Relaxed structures from a DFT study of these cases:
- an O vacancy with added 2 H near the interface of amorphous HfO2 on amorphous Al2O3
- an O vacancy near the interface of amorphous HfO2 on amorphous Al2O3

They can include metastable forms and reference structures, such as a clean host or a free molecule. Learned potentials proposed many of the starting structures, and made any amorphous part.

A periodic cell (Al52H2Hf40O157), relaxed in r2SCAN:
251
Lattice="11 0 0 0 11 0 0 0 23.3476" pbc="T T T"
Al 3.313 7.167 0.006
O 0.762 4.524 0.142
Hf 0.059 6.564 0.233
Hf 1.198 9.505 0.344
Hf 4.706 2.327 0.447
O 2.426 0.174 0.537
O 9.681 3.09 0.507
O 3.768 5.461 0.517
O 7.124 7.255 0.642
Hf 8.181 1.852 0.806
Hf 4.524 9.996 0.948
O 10.073 8.251 1.146
Hf 8.074 8.945 1.077
O 1.756 7.605 1.159
O 4.43 7.841 1.309
O 8.604 10.988 1.47
O 7.495 4.976 1.59
O 0.994 1.944 1.681
Hf 5.369 5.844 1.844
O 6.323 9.834 1.783
O 4.408 1.193 2.02
O 5.081 3.784 1.959
O 10.207 5.671 2.02
Hf 0.074 3.781 2.141
O 0.915 9.836 2.369
O 7.071 1.772 2.625
O 3.468 9.958 2.641
Hf 2.361 0.737 2.762
O 1.657 4.404 3.025
Hf 2.906 8.027 3.062
Hf 10.679 8.298 3.146
O 8.444 9.026 3.161
Hf 8.434 5.27 3.334
O 3.913 6.307 3.309
Hf 7.393 10.892 3.354
O 9.547 3.491 3.529
O 6.6 6.472 3.498
Hf 5.282 2.646 3.665
O 1.214 7.159 3.695
O 3.473 1.848 4.148
O 9.423 6.961 4.2
O 7.091 3.987 4.343
O 1.258 0.865 4.447
O 8.956 0.558 4.487
O 4.5 4.248 4.601
Hf 2.587 5.191 4.577
Hf 7.454 7.947 4.739
O 6.352 9.768 4.719
O 3.209 8.573 4.951
O 10.777 9.146 4.969
Hf 8.379 2.515 5.051
O 6.438 1.595 5.173
Hf 10.762 0.102 5.476
O 1.899 3.544 5.569
Hf 5.707 5.567 5.635
O 7.733 6.067 5.771
O 5.746 7.609 5.867
O 1.302 6.069 6.04
Hf 4.633 9.317 6.028
O 4.184 0.305 6.085
Hf 2.62 1.652 6.111
O 10.029 5.102 6.149
Hf 10.489 7.2 6.114
O 10.259 2.085 6.17
O 8.571 8.628 6.227
O 3.786 5.926 6.391
O 1.405 0.032 6.832
O 8.076 3.187 6.912
O 4.351 2.88 7.03
Hf 0.628 4.164 7.006
Hf 5.646 1.305 7.204
O 0.894 8.208 7.336
O 9.891 10.628 7.403
O 7.717 0.837 7.524
O 6.244 5.05 7.535
Hf 8.389 5.113 7.504
Hf 2.572 6.96 7.609
Hf 7.905 9.848 7.599
O 5.86 10.16 7.696
O 1.561 2.454 7.822
O 9.536 6.939 7.879
O 3.669 8.724 7.853
Hf 9.424 1.794 8.076
O 10.069 3.8 8.411
O 1.43 5.419 8.419
Hf 0.637 9.944 8.366
O 3.821 0.851 8.614
Hf 4.876 4.081 8.691
O 6.002 2.414 8.989
O 4.021 5.971 9.195
O 10.964 0.823 9.367
O 8.396 9.266 9.386
Hf 4.282 10.037 9.408
Hf 2.181 1.699 9.608
O 3.118 3.572 9.638
O 8.383 5.443 9.574
O 2.108 10.373 9.737
Hf 9.419 7.329 9.879
O 5.768 8.491 9.946
O 10.995 8.684 9.939
O 8.822 2.191 9.987
O 2.253 7.326 10.126
Hf 2.12 5.242 10.286
O 5.843 0.011 10.441
O 0.769 3.743 10.539
Hf 9.598 4.016 10.481
Hf 4.457 7.255 10.758
O 5.437 4.08 10.895
Hf 5.609 2.024 10.952
O 10.555 6.025 10.984
Hf 7.209 9.625 11.063
O 3.699 1.544 11.204
O 3.65 9.074 11.232
Hf 10.186 0.81 11.295
O 8.252 7.784 11.435
Hf 1.533 8.937 11.375
O 1.27 1.418 11.576
O 8.285 0.216 11.783
O 3.368 5.775 12.027
O 10.133 2.686 12.088
H 8.448 4.381 12.085
O 5.876 6.567 12.083
O 10.973 10.095 12.136
Al 0.842 3.139 12.225
Al 5.192 4.922 12.544
Al 2.759 1.2 12.699
O 6.579 2.025 12.699
Al 10.743 6.233 12.746
O 1.151 7.393 12.808
Al 7.362 7.233 12.908
O 6.816 9.071 12.973
O 0.683 4.762 13.072
O 2.135 10.448 13.226
H 4.527 3.574 13.332
Al 8.149 1.297 13.35
O 2.158 2.828 13.387
O 9.044 6.259 13.48
O 4.287 0.613 13.574
Al 2.713 6.59 13.578
O 9.857 0.739 13.689
O 6.592 4.639 13.815
Al 8.329 4.53 13.937
Al 0.349 10.663 13.901
O 3.544 8.158 13.951
Al 5.645 1.541 14.149
Al 3.621 10.004 14.232
O 8.649 2.809 14.29
O 4.463 5.802 14.347
O 7.03 0.435 14.537
Al 6.843 9.667 14.643
Al 1.552 4.058 14.671
O 6.76 7.29 14.709
Al 10.238 2.107 14.932
O 0.868 1.156 14.953
Al 4.913 7.487 14.953
Al 5.364 4.429 15.093
O 2.029 5.8 15.051
O 10.828 9.6 15.206
O 10.872 3.79 15.342
O 5.179 9.451 15.269
O 5.308 2.64 15.508
O 8.227 9.149 15.619
O 8.438 5.176 15.784
O 3.163 10.85 15.754
Al 8.213 7.268 15.853
Al 2.229 1.344 16.035
O 2.464 3.188 15.977
O 9.993 7.048 16.169
O 9.654 1.194 16.327
Al 10.266 5.166 16.422
Al 9.306 10.391 16.367
Al 0.059 8.426 16.497
O 4.273 7.229 16.6
O 5.835 4.845 16.843
Al 2.347 6.251 16.794
Al 4.335 10.278 17.015
O 1.638 7.904 17.138
Al 5.571 2.296 17.262
Al 7.617 4.673 17.31
O 0.771 5.487 17.317
O 7.285 2.839 17.433
O 7.345 7.125 17.437
O 5.394 0.609 17.567
Al 8.56 1.644 17.592
O 10.35 9.666 17.63
O 8.021 10.977 17.616
O 2.549 1.538 17.741
Al 5.589 7.545 17.742
Al 2.574 3.374 17.775
O 9.634 4.388 17.946
O 3.214 5.141 17.916
O 5.471 9.244 17.967
O 2.933 10.065 18.181
O 4.445 3.124 18.438
Al 4.931 4.936 18.451
Al 6.734 10.33 18.614
Al 2.106 8.646 18.678
O 1.192 3.512 18.931
Al 0.199 5.01 18.991
O 7.626 5.138 19.05
O 5.32 6.556 19.141
Al 2.695 0.5 19.248
O 9.191 2.049 19.157
Al 7.975 7.022 19.24
Al 10.691 10.364 19.23
O 7.554 8.912 19.447
O 0.862 0.627 19.528
O 9.687 6.973 19.499
Al 8.833 3.854 19.575
O 0.692 8.991 19.683
O 1.103 6.258 19.937
O 3.07 7.914 19.924
O 6.705 0.443 20.109
Al 0.998 2.29 20.195
O 2.753 1.98 20.299
O 5.36 4.44 20.277
Al 3.977 3.208 20.4
Al 10.99 7.562 20.449
O 9.458 10.767 20.397
Al 8.277 1.276 20.53
O 10.287 4.245 20.536
O 3.804 10.642 20.514
O 7.845 3.049 20.844
Al 2.685 6.311 20.757
Al 5.733 6.107 20.968
O 7.251 7.027 20.976
O 2.978 4.536 21.111
Al 3.989 8.889 21.132
Al 7.238 8.774 21.168
Al 5.29 0.327 21.267
O 5.075 2.26 21.432
Al 6.399 3.506 21.637
O 5.655 9.398 21.587
O 4.33 6.978 21.702
O 0.486 2.416 21.908
Al 9.549 10.63 22.142
O 0.07 8.095 22.163
O 8.495 1.026 22.311
Al 10.388 3.882 22.341
O 6.416 5.12 22.398
O 1.945 6.359 22.409
O 8.381 9.318 22.427
O 9.451 5.551 22.719
O 3.111 8.977 22.764
Al 2.513 4.578 22.892
O 0.083 10.962 22.899
O 5.174 0.431 23.046
O 2.833 2.816 23.233
Al 1.358 1.564 23.286
O 6.641 2.75 23.299
Al 7.789 5.737 23.335

A periodic cell (Al52H2Hf40O157, charge +3, net moment 1 μB), relaxed in r2SCAN:
251
Lattice="11 0 0 0 11 0 0 0 23.3476" pbc="T T T"
Al 3.314 7.172 0.036
O 0.76 4.52 0.146
Hf 0.066 6.562 0.224
Hf 1.193 9.497 0.352
Hf 4.697 2.309 0.451
O 9.681 3.097 0.523
O 3.774 5.46 0.538
O 2.431 0.166 0.562
O 7.115 7.255 0.666
Hf 8.179 1.856 0.826
Hf 4.527 10.006 0.984
O 10.077 8.243 1.139
Hf 8.088 8.942 1.083
O 1.738 7.601 1.209
O 4.423 7.837 1.346
O 8.587 10.984 1.48
O 7.509 4.975 1.597
O 0.978 1.929 1.676
Hf 5.397 5.829 1.822
O 6.324 9.815 1.813
O 4.446 1.146 2.017
O 5.09 3.764 1.97
O 10.236 5.685 2.04
Hf 0.079 3.76 2.113
O 0.92 9.819 2.385
Hf 2.357 0.706 2.732
O 7.117 1.781 2.687
O 3.484 9.938 2.71
O 1.705 4.383 2.955
Hf 2.95 8.005 3.099
Hf 10.744 8.212 3.11
O 8.466 9.01 3.164
Hf 8.464 5.262 3.331
O 3.981 6.296 3.352
Hf 7.383 10.864 3.351
O 9.557 3.475 3.511
O 6.631 6.462 3.513
Hf 5.292 2.625 3.667
O 1.273 7.073 3.725
O 3.47 1.819 4.103
O 9.464 6.949 4.195
O 7.089 3.974 4.348
O 1.266 0.808 4.424
O 8.968 0.506 4.476
Hf 2.579 5.154 4.489
O 4.493 4.239 4.58
Hf 7.519 7.946 4.737
O 6.413 9.737 4.783
Hf 8.402 2.467 4.984
O 10.825 9.068 4.955
O 3.239 8.406 5.051
O 6.457 1.56 5.195
Hf 10.765 0.032 5.418
O 1.902 3.501 5.491
Hf 5.776 5.563 5.492
O 7.819 6.024 5.71
O 5.802 7.557 5.883
O 4.2 0.216 6.035
Hf 2.625 1.566 6.01
O 10.311 2.007 6.125
O 10.121 5.074 6.12
O 1.403 6.045 6.076
Hf 10.523 7.161 6.093
Hf 4.668 9.252 6.063
O 8.63 8.561 6.27
O 3.927 5.678 6.685
O 4.297 2.727 6.771
O 1.412 10.964 6.811
O 8.198 3.127 6.874
Hf 0.748 4.148 6.967
Hf 5.641 1.237 7.195
O 6.342 4.913 7.367
Hf 8.431 5.059 7.409
O 0.908 8.162 7.351
O 9.885 10.618 7.39
O 7.698 0.818 7.604
Hf 2.581 6.984 7.631
Hf 7.906 9.819 7.588
O 5.873 10.123 7.706
O 1.664 2.429 7.78
O 9.595 6.843 7.902
O 3.732 8.681 7.916
Hf 9.456 1.74 7.995
Hf 4.661 4.156 8.137
Hf 0.633 9.928 8.319
O 10.202 3.764 8.363
O 1.764 5.228 8.422
O 3.858 0.82 8.544
O 5.894 2.653 8.932
O 0.032 0.819 9.347
O 8.408 9.213 9.374
O 8.392 5.368 9.549
O 4.372 5.725 9.5
Hf 4.3 10.086 9.479
Hf 2.171 1.627 9.55
O 3.438 3.344 9.685
O 2.087 10.339 9.703
O 8.946 2.175 9.945
Hf 9.433 7.321 9.872
O 0.036 8.582 9.914
O 2.412 7.196 9.955
O 5.793 8.559 10.014
Hf 9.776 4.013 10.3
Hf 2.477 5.101 10.296
O 5.907 0.103 10.411
O 1.02 3.694 10.521
Hf 5.359 2.123 10.824
Hf 4.514 7.289 10.784
O 10.516 5.926 10.979
O 3.631 1.121 11.081
H 7.784 4.495 11.053
Hf 7.245 9.681 11.058
O 3.588 9.051 11.248
Hf 10.183 0.908 11.264
Hf 1.486 8.933 11.33
O 8.32 7.801 11.48
O 1.222 1.404 11.677
O 8.329 0.237 11.754
O 10.175 2.886 12.032
O 4.664 3.677 12.032
O 3.357 5.973 12.148
O 5.942 6.54 12.111
O 10.973 10.121 12.065
Al 0.948 3.137 12.221
Al 2.769 1.004 12.625
O 6.522 1.978 12.563
H 3.399 3.286 12.718
Al 10.727 6.105 12.714
Al 5.126 5.147 12.832
O 1.023 7.393 12.773
Al 7.392 7.274 12.914
O 6.827 9.09 12.973
O 2.557 2.84 13.128
O 0.83 4.717 13.146
O 2.115 10.372 13.237
Al 8.097 1.327 13.264
O 9.007 5.974 13.355
O 4.28 0.583 13.574
O 9.854 0.83 13.607
Al 2.534 6.738 13.577
Al 0.32 10.71 13.827
O 6.541 4.55 13.914
O 3.527 8.148 14.008
Al 5.637 1.567 14.077
O 8.617 2.844 14.217
Al 8.263 4.553 14.216
Al 3.615 9.993 14.271
O 7.024 0.496 14.507
O 4.479 5.7 14.464
Al 6.82 9.741 14.627
O 6.778 7.262 14.715
O 0.918 1.338 14.755
Al 10.207 2.171 14.876
Al 1.423 4.289 14.861
Al 4.902 7.502 15.008
O 1.987 5.973 15.103
O 10.812 9.712 15.196
Al 5.457 4.481 15.323
O 5.176 9.449 15.262
O 10.746 3.911 15.361
O 5.246 2.69 15.461
O 8.185 9.217 15.628
O 3.125 10.875 15.753
O 2.395 3.275 15.939
O 8.379 5.239 15.885
Al 2.215 1.404 15.978
Al 8.152 7.393 15.956
O 9.946 7.133 16.143
O 9.665 1.263 16.293
Al 9.29 10.46 16.368
Al 10.206 5.279 16.497
Al 0.05 8.509 16.489
O 4.267 7.251 16.645
Al 2.347 6.351 16.864
O 5.865 4.902 16.981
Al 4.305 10.329 17.047
O 1.615 7.985 17.163
Al 5.553 2.321 17.257
O 0.744 5.559 17.325
O 7.273 2.876 17.396
Al 7.641 4.704 17.448
O 5.386 0.645 17.532
O 7.315 7.173 17.511
O 8.023 0.039 17.613
Al 8.57 1.704 17.591
O 10.328 9.721 17.623
O 2.527 1.587 17.686
Al 2.56 3.409 17.783
Al 5.557 7.59 17.827
O 3.199 5.174 17.918
O 9.586 4.454 17.982
O 5.461 9.296 17.986
O 2.914 10.117 18.192
O 4.428 3.154 18.427
Al 4.894 4.962 18.533
Al 6.751 10.362 18.63
Al 2.084 8.71 18.718
O 1.161 3.557 18.905
Al 0.194 5.068 19.028
Al 2.667 0.554 19.243
O 9.164 2.106 19.168
O 7.625 5.176 19.163
O 5.281 6.584 19.203
Al 10.669 10.415 19.232
Al 7.983 7.062 19.31
O 0.836 0.686 19.493
O 9.703 6.978 19.505
O 7.565 8.946 19.47
Al 8.839 3.891 19.656
O 0.662 9.045 19.697
O 3.056 7.96 19.946
O 1.117 6.306 19.95
O 6.692 0.482 20.108
Al 0.963 2.343 20.187
O 2.725 2.033 20.267
O 5.347 4.45 20.307
Al 3.96 3.229 20.443
O 9.445 10.813 20.405
Al 10.993 7.603 20.463
O 3.766 10.686 20.532
Al 8.268 1.304 20.552
O 10.319 4.266 20.557
Al 2.688 6.348 20.793
O 7.859 3.076 20.907
Al 5.726 6.13 21.013
O 7.242 7.065 21.02
O 2.963 4.562 21.125
Al 7.227 8.814 21.193
Al 3.965 8.931 21.157
Al 5.274 0.343 21.271
O 5.061 2.274 21.458
O 5.638 9.426 21.571
Al 6.392 3.516 21.676
O 4.313 6.995 21.73
O 0.472 2.418 21.908
O 0.089 8.115 22.175
Al 9.552 10.655 22.153
O 8.488 1.039 22.332
Al 10.389 3.879 22.358
O 6.404 5.135 22.432
O 1.942 6.369 22.443
O 8.389 9.335 22.437
O 9.454 5.554 22.726
O 3.105 8.981 22.799
Al 2.514 4.577 22.911
O 0.096 10.973 22.903
O 5.173 0.42 23.053
O 2.825 2.808 23.233
Al 1.344 1.548 23.279
O 6.631 2.749 23.329
Al 7.797 5.75 23.343

A periodic cell (Al52H2Hf40O157, charge +3, net moment 1 μB), relaxed in r2SCAN:
251
Lattice="11 0 0 0 11 0 0 0 23.3476" pbc="T T T"
Al 3.321 7.164 0.047
O 0.765 4.508 0.145
Hf 0.081 6.549 0.229
Hf 1.219 9.486 0.34
Hf 4.707 2.281 0.447
O 9.683 3.094 0.516
O 2.456 0.151 0.578
O 3.773 5.456 0.561
O 7.123 7.261 0.625
Hf 8.191 1.847 0.814
Hf 4.532 9.998 1.013
O 10.095 8.234 1.149
Hf 8.105 8.929 1.086
O 1.767 7.609 1.204
O 4.432 7.826 1.37
O 8.605 10.98 1.48
O 7.523 4.995 1.58
O 0.974 1.906 1.676
Hf 5.428 5.806 1.789
O 6.343 9.808 1.803
O 4.457 1.131 2.031
O 5.102 3.749 1.962
O 10.24 5.663 2.037
Hf 0.07 3.738 2.099
O 0.941 9.848 2.373
Hf 2.343 0.684 2.749
O 7.142 1.787 2.69
O 3.512 9.922 2.778
O 1.718 4.353 2.917
Hf 2.995 7.976 3.119
Hf 10.777 8.248 3.109
O 8.486 9.029 3.163
Hf 8.49 5.29 3.32
Hf 7.415 10.872 3.327
O 4.036 6.275 3.399
O 9.562 3.489 3.517
O 6.651 6.5 3.465
Hf 5.287 2.609 3.659
O 1.301 7.08 3.663
O 3.477 1.784 4.13
O 9.495 6.985 4.18
O 7.077 3.998 4.309
O 1.239 0.84 4.424
O 8.959 0.524 4.516
Hf 2.554 5.123 4.457
O 4.464 4.191 4.594
Hf 7.513 7.97 4.718
O 6.372 9.761 4.713
O 10.852 9.101 4.948
Hf 8.385 2.49 4.975
O 3.225 8.316 5.139
O 6.438 1.595 5.211
Hf 5.764 5.578 5.388
Hf 10.764 0.06 5.452
O 1.857 3.527 5.514
O 7.828 6.057 5.638
O 5.793 7.579 5.862
Hf 2.61 1.647 6.032
O 1.354 6.067 5.963
Hf 4.69 9.315 6.006
O 10.079 5.116 6.121
Hf 10.488 7.221 6.102
O 4.159 0.268 6.19
O 10.329 2.052 6.159
O 8.628 8.625 6.239
O 3.912 5.663 6.696
O 1.438 0.036 6.821
O 4.254 2.765 6.864
O 8.177 3.129 6.853
Hf 0.663 4.176 6.991
Hf 5.651 1.324 7.215
O 6.354 4.901 7.194
Hf 8.404 5.081 7.372
Hf 2.571 7.065 7.394
O 0.837 8.246 7.351
O 9.932 10.65 7.418
Hf 7.956 9.841 7.624
O 7.709 0.827 7.664
O 5.911 10.089 7.69
O 3.641 8.828 7.799
O 1.675 2.488 7.871
O 9.528 6.89 7.909
Hf 9.457 1.778 8.022
Hf 4.699 4.31 8.175
O 10.08 3.825 8.374
O 1.345 5.508 8.379
Hf 0.746 10.039 8.372
O 5.949 2.738 8.819
O 4.139 0.965 8.921
O 3.236 6.703 9.334
O 0.015 0.83 9.4
O 8.555 9.256 9.404
Hf 4.328 9.951 9.401
O 8.294 5.426 9.571
O 5.522 5.645 9.632
Hf 2.187 1.765 9.696
O 3.342 3.796 9.669
O 2.207 10.572 9.706
Hf 9.659 7.426 9.839
O 8.913 2.188 9.981
O 0.337 8.552 9.995
O 5.84 8.533 10.087
Hf 2.087 5.248 10.241
Hf 9.712 3.993 10.401
O 0.942 3.563 10.479
O 5.925 10.972 10.49
Hf 5.46 1.905 10.619
Al 6.895 5.247 10.668
Hf 4.656 7.069 10.803
O 10.713 5.937 10.881
O 3.483 8.845 11.015
Hf 7.336 9.614 11.084
Hf 10.164 0.93 11.318
O 3.618 1.715 11.317
O 6.182 3.766 11.27
O 8.571 7.827 11.487
Hf 1.517 9.063 11.63
O 1.222 1.409 11.72
O 8.291 0.265 11.774
O 3.158 6.059 11.884
O 6.373 6.407 11.975
O 10.151 2.869 12.095
H 6.476 3.433 12.145
O 10.9 10.158 12.138
Al 0.912 3.167 12.256
O 6.401 1.881 12.667
Al 10.79 6.196 12.683
Al 2.733 1.243 12.799
O 1.062 7.468 12.806
O 0.804 4.803 13.023
Al 7.612 7.286 12.952
O 6.967 9.046 12.99
H 6.292 5.24 13.238
Al 8.04 1.298 13.324
O 2.084 10.415 13.251
O 2.241 2.899 13.436
O 9.096 6.069 13.395
O 9.815 0.833 13.645
Al 2.774 6.561 13.59
O 4.196 0.584 13.659
O 6.635 4.603 13.91
O 3.539 8.169 13.928
Al 0.268 10.729 13.917
Al 5.591 1.479 14.182
Al 8.408 4.553 14.195
O 8.565 2.82 14.259
Al 3.574 9.98 14.307
O 4.431 5.843 14.379
O 7.016 0.436 14.576
Al 1.538 4.094 14.707
O 6.827 7.258 14.707
Al 6.846 9.678 14.664
O 0.837 1.205 14.925
Al 10.182 2.145 14.919
Al 4.917 7.519 14.984
O 2.002 5.834 15.067
Al 5.34 4.567 15.173
O 5.179 9.434 15.237
O 10.764 9.651 15.206
O 10.778 3.877 15.264
O 5.217 2.772 15.378
O 8.196 9.175 15.681
O 3.05 10.778 15.806
O 8.418 5.22 15.866
O 2.365 3.189 16.026
Al 8.181 7.349 15.974
Al 2.17 1.327 16.083
O 9.967 7.092 16.172
O 9.597 1.231 16.312
Al 9.287 10.425 16.398
Al 10.25 5.215 16.472
Al 0.053 8.471 16.501
O 4.309 7.296 16.64
Al 2.301 6.271 16.819
O 5.832 4.876 16.891
O 1.627 7.934 17.145
Al 4.308 10.318 17.064
Al 5.504 2.386 17.174
O 5.308 0.713 17.328
O 0.739 5.516 17.35
O 7.241 2.856 17.37
Al 7.617 4.663 17.385
O 7.327 7.15 17.52
Al 8.499 1.659 17.596
O 10.352 9.704 17.637
O 8.014 10.979 17.651
O 2.509 1.537 17.776
Al 2.548 3.38 17.813
Al 5.577 7.607 17.826
O 3.197 5.17 17.908
O 9.595 4.39 17.954
O 5.51 9.327 18.02
O 2.944 10.069 18.241
O 4.415 3.156 18.433
Al 4.897 4.966 18.488
Al 2.102 8.65 18.708
Al 6.855 10.247 18.72
O 1.172 3.541 18.956
Al 0.173 5.046 19.041
O 7.615 5.124 19.109
O 9.132 2.065 19.155
O 5.306 6.576 19.196
Al 10.693 10.382 19.248
Al 2.682 0.505 19.297
Al 7.999 6.974 19.309
O 9.724 6.887 19.511
O 7.63 8.851 19.526
O 0.853 0.64 19.568
Al 8.831 3.846 19.618
O 0.67 8.99 19.686
O 1.125 6.262 19.973
O 3.066 7.923 19.961
O 6.705 0.438 20.109
Al 0.995 2.311 20.214
O 2.749 1.998 20.318
O 5.366 4.432 20.298
Al 3.983 3.207 20.426
O 9.448 10.783 20.402
Al 0.002 7.559 20.464
Al 8.272 1.282 20.555
O 10.289 4.237 20.553
O 3.787 10.649 20.567
Al 2.696 6.317 20.799
O 7.862 3.056 20.908
Al 5.719 6.094 21.013
O 7.272 6.973 21.046
O 2.994 4.54 21.145
Al 7.257 8.722 21.242
Al 3.99 8.893 21.163
Al 5.296 0.306 21.281
O 5.078 2.245 21.459
O 5.674 9.38 21.563
Al 6.395 3.496 21.673
O 4.33 6.977 21.745
O 0.482 2.412 21.924
Al 9.573 10.634 22.146
O 0.099 8.095 22.175
O 8.503 1.014 22.332
Al 10.393 3.873 22.345
O 8.422 9.307 22.448
O 6.372 5.104 22.463
O 1.956 6.353 22.453
O 9.468 5.553 22.723
O 3.135 8.972 22.81
Al 2.526 4.562 22.921
O 0.119 10.96 22.894
O 5.189 0.387 23.063
Al 1.36 1.536 23.283
O 6.639 2.725 23.33
O 2.835 2.795 23.255
Al 7.801 5.752 23.305
